DFT results

crystal & symmetry & method & volume [Å³/atom] \\
\hline
tetragonal Fe2VAl & P4/mmm & r2SCAN meta-GGA & 11.4 \\